First-principles data

Formula, Space group, Method, Remark, ΔEf [eV/atom]
Sn6GePb5, P3m1, WC, doubtful: it includes the strain energy of another functional's geometry, 0.2
CuHg2ScSe4, Cm, DFT (LDA), doubtful: it includes the strain energy of another functional's geometry, -0.5